At the HISS level, the Mg-Mg pair (Mg_Si–Mg_Si) in 4H-CSi (P63mc) (Si(k) and Si(k) sites, total magnetization 2 μ_B (q = -2) and 1 μ_B (q = -3)) (remark: the spin is unsure; the pair isn't bound at some charges; this method missed its lab check) shows an E(-3/-2) - E_VBM of 1.68 eV and an E_CBM - E(-3/-2) of 2.00 eV.